low-density a-InGaZnO4 model with ρ = 4.75 g·cm⁻³, Ga atom (bonded to 4 O at 1.82 to 1.89 Å) (the lower in coupling of 2 such), defect-free, melt-quenched sample 5 by LAK on r2SCAN geometries (remark: such values missed their lab check; a learned potential made the glass) -> C_Q(⁷¹Ga) 14.5 MHz